Q: What does DFT (PBE) give for Mg5Be2B12 in P6/mmm?
A: The calculated band gap is 0.0 eV.

Task: estimate the r2SCAN meta-GGA result for NaSr2Fe2O6 in I4/mmm (remark: the magnetic order is undecided).
Answer: net moment 0.0 μB/atom

Q: What does r2SCAN meta-GGA give for Fe$_3$AlO$_6$ in Pna2$_1$?
A: The density is 4.71 g/cm³, the energy above competing phases is 41 meV/atom and the cohesive energy is 5.51 eV/atom.

Q: What does r2SCAN+U give for Li$_2$FeTiO$_4$ in Cm?
A: The energy of formation is -2.5 eV/atom.

Q: What does r2SCAN+U give for manganese(II) niobate in P4$_2$/mnm?
A: The density is 5.27 g/cm³.
Measurements on MnNb2O6 (manganocolumbite, Pbcn) find a density of 5.28 g/cm³.

Task: estimate the r2SCAN+rVV10 result for CuZrNb$_2$Se$_6$ in P6$_3$/mcm.
Answer: density 6.54 g/cm³, energy above competing phases 75 meV/atom, cohesive energy 5.00 eV/atom and states at Fermi level 0.39 per eV per atom

Q: What does HSE06 hybrid DFT give for CsBi$_2$BS$_5$ in P2$_1$/m?
A: The calculated least direct gap is 2.55 eV.

Q: What does r2SCAN meta-GGA give for CsNi$_3$Sn$_4$Ge in P6/mmm?
A: The net moment is 0.0 μB/atom.